Computed values

Ca₂Au₂Sn (Immm, orthorhombic) by r2SCAN => EFG tensor eigenvalue Vzz for Au 36.0 ×10²¹ V/m², EFG asymmetry parameter η at the Au site 0.17
Ba₆Au₂NS (P2₁/c, monoclinic) by r2SCAN+rVV10 => EFG tensor eigenvalue Vzz for Au -15.7 ×10²¹ V/m², EFG asymmetry parameter η at the Au site 0.97, Au quadrupolar coupling magnitude 208 MHz, max. NQR freq. (Au) 119 MHz
Mg₈PtZn₂ (C2/m, monoclinic) by r2SCAN => EFG tensor eigenvalue Vzz for Pt -6.98 ×10²¹ V/m², EFG asymmetry parameter η at the Pt site 0.68
YRhPt₂Si₂ (P-3m1, trigonal) by r2SCAN => EFG tensor eigenvalue Vzz for Rh -0.55 ×10²¹ V/m², EFG tensor eigenvalue Vzz for Pt 2.85 ×10²¹ V/m², EFG asymmetry parameter η at the Pt site 0.00
AuIn₈Sn₂ (C2/m, monoclinic) by r2SCAN => EFG tensor eigenvalue Vzz for Au -7.34 ×10²¹ V/m², EFG asymmetry parameter η at the Au site 0.08, Au quadrupolar coupling magnitude 97.1 MHz, max. NQR freq. (Au) 48.6 MHz
Ta4AuGaC2 (P-6m2) by r2SCAN => EFG tensor eigenvalue Vzz for Au -39.0 ×10²¹ V/m², EFG asymmetry parameter η at the Au site 0.00, Au quadrupolar coupling magnitude 516 MHz, max. NQR freq. (Au) 258 MHz
SrPdAuSn₂ (P4/nmm, tetragonal) by r2SCAN => EFG tensor eigenvalue Vzz for Au -4.32 ×10²¹ V/m², EFG asymmetry parameter η at the Au site 0.00, Au quadrupolar coupling magnitude 57.1 MHz, max. NQR freq. (Au) 28.5 MHz
La2Pt3AuSi4 (P-4m2) by r2SCAN => EFG tensor eigenvalue Vzz for Au -9.31 ×10²¹ V/m², EFG asymmetry parameter η at the Au site 0.00
Li₃Ni₂OsO₆ (C2/m, monoclinic) by r2SCAN+U => EFG tensor eigenvalue Vzz for Os -3.81 ×10²¹ V/m², EFG asymmetry parameter η at the Os site 0.88
Ta₂V₃Ir (P6₃/mmc, hexagonal) by r2SCAN => EFG tensor eigenvalue Vzz for Ir -14.5 ×10²¹ V/m², EFG asymmetry parameter η at the Ir site 0.00
Sr₃Ir₂Ga₂ (Pbcm, orthorhombic) by r2SCAN => EFG tensor eigenvalue Vzz for Ir -25.6 ×10²¹ V/m², EFG asymmetry parameter η at the Ir site 0.87, Ir quadrupolar coupling magnitude 505 MHz, max. NQR freq. (Ir) 283 MHz
LaYAuSi₃ (Fmmm, orthorhombic) by r2SCAN => EFG tensor eigenvalue Vzz for Au 9.71 ×10²¹ V/m², EFG asymmetry parameter η at the Au site 0.25, Au quadrupolar coupling magnitude 128 MHz, max. NQR freq. (Au) 64.9 MHz